First-principles data

| formula | symmetry | method | formation energy per atom [eV per atom] |
|---|---|---|---|
| tetragonal TaNi$_2$Si$_2$ | I4/mmm | MACE-MPA-0 (machine-learned potential) | -0.49 |
| trigonal GaAlBP$_3$ | P3m1 | DFT-LDA | -0.23 |
| tetragonal ZrSnS$_4$ | I$\bar{4}$ | DFT (PBEsol) | -0.74 |
| cubic RhAg | Pm$\bar{3}$m | rVV10 | 0.42 |